First-principles data

| crystal | symmetry | theory | remark | result |
|---|---|---|---|---|
| AuGaLaMg | F-43m, No. 216 | DFT-r2SCAN | - | intensity reflection coefficient at 450 nm 49 %; intensity reflection coefficient at 550 nm 62 %; intensity reflection coefficient at 633 nm 68 %; intensity reflection coefficient at 650 nm 69 % |
| scandium monogermanide | Immm, No. 71 | DFT-r2SCAN | - | Re(ε) at 633 nm 3.4; imaginary part of the dielectric function at 633 nm 21 |
| BaMg3Al | P21/m | DFT-r2SCAN | - | B0 28 GPa |
| SmTbN2 | R-3m | DFT-r2SCAN | 4f levels left out | computed direct gap Eg^dir 0.49 eV |
| La2ScTe4Y | P2/m, No. 10 | r2SCAN+rVV10 | - | Re(ε) at 633 nm -0.54; imaginary part of the dielectric function at 633 nm 3.5 |
| CoMnNiZn | F-43m, No. 216 | DFT-r2SCAN | - | L* value 80; CIE 1976 a* coordinate -4; b* 12; chroma in the CIE L*a*b* colour space 13 |
| PdV3 | Cmmm, No. 65 | DFT-r2SCAN | - | Re(ε) at 633 nm -3.1; imaginary part of the dielectric function at 633 nm 29 |
| Mg4Zr | I4/mmm | DFT-r2SCAN | - | L* value 89; CIE 1976 a* coordinate -5; b* -1; chroma in the CIE L*a*b* colour space 5 |
| Ni3Pt2 | R-3m, No. 166 | DFT-r2SCAN | - | shortest Ni–Ni distance 2.43 Å; nearest-neighbour Ni–Pt distance 2.63 Å |
| As5ScZr4 | Immm, No. 71 | DFT-r2SCAN | - | average Bader volume per Sc atom 11.0 Å³; average Bader volume per Zr atom 14.5 Å³; average Bader volume per As atom 26.9 Å³ |
| CoNbSc | C2/m, No. 12 | DFT-r2SCAN | - | enthalpy of formation -0.1 eV per atom |
| GaGe3La4 | Pmm2, No. 25 | DFT-r2SCAN | - | single-crystal elastic constant C44 36.2 GPa; single-crystal elastic constant C55 28.5 GPa; single-crystal elastic constant C66 69.0 GPa |
| Sc4ZnSnO | Cmcm | DFT-r2SCAN | - | L* value 75; CIE 1976 a* coordinate -1; b* 6; chroma in the CIE L*a*b* colour space 6 |
| La2O5Re | I4/m, No. 87 | DFT-r2SCAN | - | modulus of rigidity 60.9 GPa; modulus of elasticity 160 GPa; Poisson ratio (ν) 0.32; mass density 7.49 g cm⁻³; modulus of hydrostatic compression 145 GPa; universal anisotropy index A^U 0.28 |
| Ni7Pt5 | Pmmm, No. 47 | DFT-r2SCAN | - | product of resistivity and electron mean free path along the least favourable axis 9.40 ×10⁻¹⁶ Ω m²; charge-current spin polarization Pj 28 % |
| AuBi2O8Pu | P-1, No. 2 | r2SCAN+U | - | volume per atom 15 A^3/atom |
| NNp2OP | P3m1, No. 156 | DFT-r2SCAN | - | computed direct gap Eg^dir 0.25 eV; computed Eg (with SOC) 0.06 eV |
| Nb2O8PaSr | I-4, No. 82 | DFT-HSE06 | - | computed electronic band gap 2.3 eV |
| S4SnSr3 | I4/mmm, No. 139 | r2SCAN + spin-orbit coupling | - | valence-band spin splitting 0.00 meV; valence-band spin-splitting coefficient α 0.00 eV Å; conduction band spin-splitting energy 0.00 meV; conduction band spin splitting parameter αc 0.00 eV Å |
| AgIn3Y8 | P6_3mc, No. 186 | DFT-r2SCAN | - | enthalpy of formation -0.4 eV per atom |
| C12H14N4 | P-1, No. 2 | r2SCAN+rVV10 | - | electron m* at 29° relative to [111] 0.98 mₑ; electron m* at 24° relative to [1−10] 2.7 mₑ; electron m* at 16° relative to [10−1] 4.9 mₑ |
| CuAu-ordered InGaP2 | P-4m2 | r2SCAN shifted to the HSE06 gap | - | real part of the refractive index at 589 nm with the electric field perpendicular to c 3.40; index of refraction along c at a wavelength of 589 nm 3.45 |
| NiPSr2 | R3m, No. 160 | r2SCAN+rVV10 | - | computed electronic band gap 0.0 eV |
| MnP-type IrSi | Pnma | DFT-r2SCAN | - | interband ε2 at 3 eV 13; interband ε2 at 5 eV 12 |
| Ag3Al4Ba2Zn | P-4m2, No. 115 | DFT-r2SCAN | - | enthalpy of formation -0.2 eV per atom |
| F2In | C2/c, No. 15 | DFT-r2SCAN | - | bulk/shear modulus ratio 1.45; longitudinal acoustic velocity 3.21 km/s; transverse wave speed cT 1.92 km/s; average sound velocity 2.13 km/s; Debye characteristic temperature 249 K; amorphous limit of the lattice thermal conductivity 0.61 W/m-K |
| C2PZr4 | Cmcm, No. 63 | DFT-r2SCAN | - | volume per atom 16 A^3/atom |
| ZrCuSi | Pnma | DFT-r2SCAN | - | average Bader charge of Zr 1.49 e; average Bader charge of Cu -0.54 e; average Bader charge of Si -0.95 e |
| Fr3LuO8P2 | P-3m1, No. 164 | r2SCAN shifted to the HSE06 gap | - | real part of the refractive index at 589 nm with the electric field perpendicular to c 1.76; index of refraction along c at a wavelength of 589 nm 1.73 |
| Ca8Pd3Pt2 | Cmmm, No. 65 | DFT-r2SCAN | - | Fermi-level DOS projected onto Ca 3d orbitals (per eV per Ca atom) 0.25; Fermi-level DOS projected onto Pd 4d orbitals (per eV per Pd atom) 0.065; Fermi-level DOS projected onto Pt 5d orbitals (per eV per Pt atom) 0.048 |
| AlS6Ti3 | C2/c, No. 15 | DFT-r2SCAN | - | volume per atom 18 A^3/atom |
| Al3Sc12Zn | P4/mmm, No. 123 | DFT-r2SCAN | - | average Bader volume per Sc atom 15.9 Å³; average Bader volume per Zn atom 34.2 Å³; average Bader volume per Al atom 36.7 Å³ |